Simulation summary

- CuGa3As2Te2 [P-4m2]: r2SCAN+rVV10 ab-plane effective electron mass 0.093 mₑ, conduction-band effective mass along c 0.11 mₑ
- K2UGeS4 [P2/m, monoclinic]: r2SCAN+rVV10 m_e*[010] 3.5 mₑ, conduction-band effective mass along c 7.0 mₑ
- Li2WO3(TeO3) [P21/c]: r²SCAN m_e* (3° from [100]) 1.5 mₑ, electron effective mass at 3° from c* 9.4 mₑ, m_e*[010] 24 mₑ
- NaFe2Cl8 [C2/m, monoclinic]: r2SCAN+U+rVV10 electron effective mass along an axis tilted 25 degrees from [101] 25 mₑ
- AgAuF4 [C2/c, monoclinic]: r2SCAN+rVV10 electron effective mass along an axis tilted 15 degrees from [101] 6.4 mₑ, m_e*[010] 20 mₑ, electron effective mass along an axis tilted 21 degrees from [10−1] 34 mₑ
- SiPF [P3m1, trigonal]: r2SCAN+rVV10 ab-plane effective electron mass 0.22 mₑ
- NaHF2 [I4/mcm, tetragonal]: r²SCAN ab-plane effective electron mass 0.58 mₑ, conduction-band effective mass along c 0.56 mₑ
- K2Cr3O10 [P21/c, monoclinic]: r²SCAN m_e*[010] 27 mₑ, m_e* (10° from [001]) 28 mₑ, electron effective mass at 10° from the normal to the bc plane 39 mₑ
- C4H6CuO6 [P21/c, monoclinic]: r2SCAN+rVV10 electron effective mass at 11° from c* 12 mₑ, m_e*[010] 20 mₑ, m_e* (11° from [100]) 22 mₑ
- BaCuAs [P-6m2, hexagonal]: r2SCAN+rVV10 ab-plane effective electron mass 1.6 mₑ, conduction-band effective mass along c 2.2 mₑ
- Ba4SbAsCl2 [P2/m, monoclinic]: r2SCAN+rVV10 electron effective mass m* parallel to the reciprocal axis a* 0.44 mₑ, m_e*[010] 0.47 mₑ, conduction-band effective mass along c 0.49 mₑ
- Ga2(HPO3)3 [P63/m, hexagonal]: r²SCAN ab-plane effective electron mass 0.93 mₑ, conduction-band effective mass along c 0.74 mₑ
- YO(NO3) [Pcca, orthorhombic]: r2SCAN+rVV10 conduction-band effective mass along c 8.8 mₑ, electron effective mass along a 9.8 mₑ
- Cs4Mn3F10 [I4/mmm, tetragonal]: r2SCAN+U ab-plane effective electron mass 0.46 mₑ, conduction-band effective mass along c 0.47 mₑ
- Ca2CoNpO6 [P21/c]: r2SCAN+U electron effective mass at 15° from the normal to the bc plane 7.1 mₑ, m_e* (15° from [001]) 10 mₑ, m_e*[010] 11 mₑ
- NpBr4F [I4/m]: r2SCAN+rVV10 ab-plane effective electron mass 9.5 mₑ, conduction-band effective mass along c 20 mₑ
- RbCrUO6(OH)·H2O [P21/c, monoclinic]: r²SCAN m_e*[010] 3.2 mₑ, conduction-band effective mass along c 10 mₑ
- MgRuNbO6 [P42nm, tetragonal]: r²SCAN ab-plane effective electron mass 3.2 mₑ, conduction-band effective mass along c 7.3 mₑ
- Rb2Be(SO4)2·2H2O [P21/c]: r²SCAN electron effective mass along an axis tilted 27 degrees from [101] 0.54 mₑ, effective electron mass m*_e (⊥ to that direction) 0.57 mₑ
- Rb2NaTlBr4 [P2/m, monoclinic]: r2SCAN+rVV10 m_e*[010] 0.47 mₑ, m_e* (2° from [001]) 0.54 mₑ, electron effective mass at 2° from the normal to the bc plane 1.5 mₑ
- Li2Ba2Pb7(P4O13)2(P2O7)2 [P-1]: r²SCAN m_e* (19° from [100]) 1.5 mₑ, electron effective mass along an axis tilted 19 degrees from [1−10] 4.1 mₑ, electron effective mass at 3° from c* 8.7 mₑ
- Na4BaP2 [R-3m, rhombohedral]: r2SCAN+rVV10 ab-plane effective electron mass 0.24 mₑ, conduction-band effective mass along c 0.14 mₑ
- YZnInTe3 [P21/m, monoclinic]: r2SCAN+rVV10 m_e*[010] 0.17 mₑ, m_e* (3° from [001]) 0.19 mₑ, electron effective mass at 3° from the normal to the bc plane 4.4 mₑ
- C22H22N2O6 [P-1]: r2SCAN+rVV10 electron effective mass at 10° from the normal to the bc plane 2.5 mₑ, conduction-band effective mass at 7° to the b direction 9.0 mₑ